* ZnHgSSe (R3m): MACE-MPA-0 (machine-learned potential) formation energy per atom -0.45 eV per atom
* anti-Ruddlesden-Popper Sr4Sb2O: PBE+D3(BJ) (remark: doubtful: it includes the strain energy of another functional's geometry) formation energy per atom -1.74 eV per atom
* Mo3TaSeTe7, nanosheet: PBEsol (remark: doubtful: it includes the strain energy of another functional's geometry) formation energy per atom -0.27 eV per atom
* GeGa2Sb2Te7 (P-3m1): PBE (remark: doubtful: it includes the strain energy of another functional's geometry) formation energy per atom -0.13 eV per atom
* TiHfN2 (C2/m): vdW-DF-cx formation energy per atom -2.08 eV per atom
* MgO2 (magnesium peroxide) (Fm-3m): RPBE formation energy per atom -0.92 eV per atom; vs experimental value: MgO2 (Pa-3): formation enthalpy -148.9 kcal/mol, or -2.152 eV/atom (298 K)
* Pt3VSe8 (P2/m): PBE+D3(BJ) formation energy per atom -0.40 eV per atom
* NaFeAs3O9 (P-6c2): PBE+U formation energy per atom -1.71 eV per atom